DFT results

DFT-LDA predicts that Nb3VO8 (space group C222) (remark: doubtful) has an energy of mixing from NbO2 and VO2 in the I41/amd structure of -6.123 meV/atom.